Compound; Space group; System; Functional; Remark; Result; experiment
N5O4ScTi2Zn6; Cmc21; (010) face; DFT (r2SCAN); on (010), C next to Sc, H to O and Sc; "DFT-r2SCAN reaction barrier for CH4 dissociation starting from the free molecule and clean surface 0.43 eV; r2SCAN E_act for CH4_ads dissociation 0.82 eV; r2SCAN transition-state energy for CH4 dissociation 0.43 eV"; -
GaMgNi2; Fm-3m; compare: mixture; LDA against the same mixture relaxed again; -; LDA decomposition energy (compound minus competing-phase mixture) 42 meV atom⁻¹; -
C5Sc4TaTi; C2; (001) face; DFT (r2SCAN); -; work function 2.37 eV; -
B6LiN4; P-3m1; -; DFT (r2SCAN); -; "mass density 1.91 g/cc; energy relative to competing phases 192 meV atom⁻¹; E_coh per atom 6.14 eV per atom; density of states at the Fermi level 0.02 per eV per atom"; -
Hf3N4; I-43m; -; DFT (r2SCAN); -; magnetization M 0.00 μB/atom; -
trigonal Te; P3121; -; r2SCAN+rVV10; -; formation energy from the elements 0.00 eV per atom; Te (amorphous): formation enthalpy = 2.7 kcal/mol (298 K)
β-NaFeO2-type GeN2Zn; -; (120) face; DFT (r2SCAN); -; specific surface energy 1.85 J m⁻²; -
Cu2Ga2Al4TeS9; P1; -; DFT (r2SCAN); -; formation energy from the elements -0.93 eV per atom; -